N substituting for B in α-MoB2 (P6/mmm) (12.5% N) was studied in HSE06, where its N(E) within ~0.4 eV of E_F equals 0.253 states/eV per atom.
Within optPBE-vdW, Sr2MgRh4Ge3 (P-4m2) is found to have a N(E) within ~0.4 eV of E_F of 0.438 states/eV per atom.
Ni substituting for Fe (NiFe) in Cr6MnFe (P4/mmm) (substitution level 1/4) was studied in r²SCAN (remark: doubtful: the cells may be in different spin or electronic states, so their differences needn't come from the stated change), where its N(E) within ~0.4 eV of E_F equals 0.509 states/eV per atom, its degree of spin polarisation around E_F equals 4.41 % and its net spin magnetisation per cell equals 8.047 μB.
Y3Ni7Ge4 (C2/m) was studied in r2SCAN-L, where its N(E) within ~0.4 eV of E_F equals 0.696 states/eV per atom.
A neutral Ag monovacancy (VAg) in Mg5AgZn2 (Fmmm) (32 atoms/cell) was studied in PBEsol, where its N(E) within ~0.4 eV of E_F equals 0.336 states/eV per atom.
LaY5As6 (C2/m) was studied in r2SCAN+SOC, where its N(E) within ~0.4 eV of E_F equals 0.080 states/eV per atom.
Within optB88-vdW, a neutral V-on-Au antisite in V4AuSiC2 (P-6m2) (32-atom cell) is found to have a N(E) within ~0.4 eV of E_F of 0.733 states/eV per atom.
Within r²SCAN, Pb substituting for Sb (PbSb) in Zr6RhSb2 (P31m) (substitution level 1/6) is found to have a N(E) within ~0.4 eV of E_F of 0.800 states/eV per atom.